We ran r²SCAN+rVV10 on polar orthorhombic (Pca21) HfO2 with La on 6.25% of the cation sites and compensating vacancies on 1.56% of the O sites (Hf30La2O63 SQS supercell, one configuration, matched to the polar phase's (111) plane at +2% biaxial strain, own lowest-energy orientation) and found that its effective coordination number of La is 6.5, its mean bond length at La sites is 2.406 Å, its effective coordination number of Hf is 6.5, its mean bond length at Hf sites is 2.137 Å, its effective coordination number of O is 3.3 and its mean bond length at O sites is 2.144 Å.
We ran HSE06+D3(BJ)//r²SCAN+rVV10 on a 6-atom Bi cluster on the bare InP(110) surface (putative global minimum, unreacted with the surface) (remark: the same calculation in r2SCAN+rVV10 missed its lab check) and found that its energy gain per atom on clustering of isolated adatoms (positive if clustering is favorable) is 0.83 eV, its Eb/n relative to isolated gas-phase atoms (positive = bound) is 2.90 eV and its ΔE of fission into supported clusters of size 4 and 2 is 1.16 eV.
We ran HSE06 on Ta_Mg in magnesium aluminate spinel and found that its maximum stable charge state, q_max is 3 e.
We ran r²SCAN+rVV10 on a Br atom (bonded to Si, and to Hf of the surface; one of 2 alike) of intact adsorbed SiBr4 on hydroxylated monoclinic HfO2(-111), with 2.3 terminal OH and 2.3 bridging OH per nm² (coverage 0.76 per nm²) (remark: partly dissociated, with a bond stretched by over 18%; at best metastable, as a reacted form is lower) and found that its length of the Br–Si bond is 2.47 Å, its distance from adsorbate Br to the bonded surface Hf atom is 2.93 Å and its vertical position with respect to the top non-H surface atom prior to adsorption is 1.4 Å.
We ran HISS on near-interface V_O, amorphous Al2O3 on 1L MoS2 (interface 1, depth 4.4 Å into a-Al2O3, 3 aluminum neighbors) (remark: one site in one model; one charge is only metastable; includes a wider rearrangement of the stack; not converged with the cell's size; a lower structure may be missing; the same calculation in HSE06 missed its lab check) and found that its ε(+2/+1) − E_VBM (monolayer MoS2) is 3.05 eV and its ε(+2/0) − E_VBM (monolayer MoS2) is 2.87 eV.
We ran r²SCAN + one-dimensional multiphonon theory with HSE06 coupling on N on O's site in cubic Y2O3 in Ia-3 (net spin 1 μB at charge +2 and 0 μB at charge +1) (remark: one charge is never the lowest (negative U); the spin is unsure; the host also self-traps holes; such values missed their lab check badly, and real capture can be far faster) and found that its direct multiphonon hole capture cross-section at room temperature, charge state +1 is 9.6e-20 cm².
We ran HISS + one-dimensional multiphonon theory with HSE06 coupling on the W_Hf–H_i pair in ordered Hf0.5Zr0.5O2 in Pc (net spin moment: 1 μB for charge 0, 2 μB for charge -1, metastable defect configuration for charge 0) (remark: such values missed their lab check badly, and real capture can be far faster) and found that its direct multiphonon-emission cross section for conduction-band electron capture at room temperature, q = 0 is 1.7e-16 cm².
When barium fluoride in Fm-3m (C1 (fluorite) structure, fully relaxed tensile deformation in the [111] direction) is calculated with PBEsol, the true stress at 1% elongation is 0.68 GPa, the true stress at 2.5% elongation is 1.66 GPa, the true stress at 5% elongation is 3.13 GPa, the true stress at 7.5% elongation is 4.29 GPa, the true stress at 10% elongation is 5.12 GPa and the true stress at 12.5% elongation is 5.55 GPa.
We ran r²SCAN-D4/SMD//B3LYP-D4 on the aqueous cleavage of the Si-Si bond of SiH2(SiH3)-SiH3 (a cluster model of silicon) by water (2 further explicit waters, in pure water, an alternative to the lowest path found, direct path with no adduct) (remark: this method missed its lab check; rough, as a constrained structure stands in for a saddle) and found that its effective activation Gibbs energy at 25 °C (maximum rise above the lowest preceding minimum, reactants included) is 159.5 kJ mol⁻¹.
We ran r2SCAN on a Zn atom (with a share of the trapped electrons; neighbours O at 1.94 and 2.19 Å; nearest metal Zn at 2.51 Å; 3.98 Å from the defect) at interstitial H (charge -1; as a hydroxyl; nearest metals Zn at 2.3 Å, Zn at 2.5 Å, Zn at 2.8 Å, Zn at 3.0 Å and Zn at 3.4 Å) in amorphous oxide of Ga and Zn in the atomic ratio 1:5 (remark: such values missed their lab check; a learned potential made the glass; metals trap two of the electrons, and in HSE06 such forms are almost never as stable as charge +1; includes a lasting rearrangement of the glass) and found that its QCC C_Q for Zn-67 is 35.3 MHz and its ηQ is 0.83.
When O at an interstitial site in a-InGaZnO4 (site hosting a peroxide anion at net defect charge 0, cation–O distances 1.88 Å (Ga) and 2.07 Å (Zn) for one atom, 2.00 and 2.22 Å (both Zn) for the other, electron chemical potential at the CBM, ½O2 reference state) is calculated with r2SCAN (remark: a learned potential made the glass; not checked against measurements, and a related check on crystals missed; a single hole may be bound too weakly; one site in one model; includes a lasting rearrangement of the glass; a lower form of another sort isn't counted), the energy required to form the defect in charge state -1 is 0.05 eV.
When S trapped at a vacancy of Si in vanadium disilicide in P6222 is calculated with r²SCAN+rVV10 on rescaled r²SCAN geometries (remark: not checked against measurements), the log10 of the vacancy concentration per host atom required to trap 50% of the S at 100 °C is -94.1, the log10 of the vacancy concentration per host atom required to trap 50% of the S at 400 °C is -52.5 and the log10 of the vacancy concentration per host atom required to trap 50% of the S at 800 °C is -33.2.